Calculated properties

compound & system & method & remark & vertical transition level relative to the a-Si3N4 valence band maximum, q = 0 → -1 [eV] & Franck-Condon relaxation energy in charge state -1 after the vertical transition from 0 [eV] & vertical transition level relative to the a-Si3N4 valence band maximum, q = -1 → 0 [eV] & Franck-Condon relaxation energy in charge state 0 after the vertical transition from -1 [eV] & mass-weighted atomic displacement on charge capture or emission, ΔQ (0/-1) [amu^½ Å] \\
\hline
N vacancy near the interface of SiO2 on Si3N4 & 1.1 Å into the amorphous Si3N4 from interface 2, at a site bonded to 3 Si & HSE06 hybrid DFT & one site in one model; the defect moves or rebonds away from this site; this method missed its lab check & 3.87 & 1.19 & 1.40 & 1.28 & 2.7 \\